Simulation summary

chalcopyrite AlAs2Ga, valence-band holes by r2SCAN with spin–orbit coupling => (S²σ/τ)_max at T = 300 K 9.9 ×10¹⁰ W/(m K² s), (S²σ/τ)_max at T = 600 K 35 ×10¹⁰ W/(m K² s), (S²σ/τ)_max at T = 900 K 68 ×10¹⁰ W/(m K² s)
monoclinic C6H15NO8 [P21, no. 4], n-type carriers by HSE06 with spin–orbit coupling (remark: The electrons are so heavy that they may hop rather than move in bands, which the calculation assumes) => (S²σ/τ)_max at T = 300 K 5.8 ×10¹⁰ W/(m K² s), (S²σ/τ)_max at T = 600 K 5.7 ×10¹⁰ W/(m K² s), (S²σ/τ)_max at T = 900 K 4.6 ×10¹⁰ W/(m K² s)